First-principles data

Zr₃PbC(111) slab [Pm3̄m]
functional: r2SCAN+rVV10
workfunction: 3.9 eV

Ti₂NCl₂ MXene
functional: r²SCAN
volume per atom: 16 Å³ per atom

ErRhP [Pnma]
functional: r²SCAN
shear modulus μ: 86 GPa
Young's modulus: 217 GPa

Mn2GaC MAX phase [P63/mmc], (10-10) surface
functional: r2SCAN+rVV10
surface energy γ: 1.8 J/m2

Pd₅Ag₂Sn(114) slab [I4/mmm]
functional: r²SCAN
surface energy γ: 1.3 J/m2

Sr₁₆Co₇InNb₈O₄₈ [Fm3̄m]
functional: r2SCAN+U
largest principal effective mass of holes: 6.52 m0
splitting between the top two valence bands at the VBM: 0.00 eV
smallest energy separation to the next band among states near the valence band maximum: 0.00 eV
depth of the highest opposite-spin valence state below the valence band maximum: 0.00 eV

AgPbSbTe₃ [P3m1]
functional: HSE06 with spin-orbit coupling
calculated Eg: 0.2 eV

alpha-trisilicon tetranitride, Al_{Si} center
functional: the study of a defect (r2SCAN, against HSE06's band edges, with one trapped carrier's self-interaction removed)
mid-gap defect formation energy in the most favourable chemical-potential limit: 0.02 eV

Ti5RhSb2 [I4/mcm]
functional: r2SCAN+rVV10
remark: the magnetic order is undecided
maximum magnetic moment on an individual atom: 0.46 μB
magnetization: 0.00 T
abs((N_↑ − N_↓)/(N_↑ + N_↓)) at EF: 0.00 %
FM stabilisation energy against the most favourable competing order: -4 meV per magnetic atom

double perovskite Ba₂LuSbO₆(311) slab
functional: r²SCAN
remark: may be polar
surface energy γ: 1.5 J/m2

Sc₃GeSe₂ [Fddd]
functional: r2SCAN+rVV10
shear modulus μ: 58 GPa
Young's modulus: 142 GPa

HfV2O6 [Pbcn]
functional: r2SCAN+U
bulk modulus: 228 GPa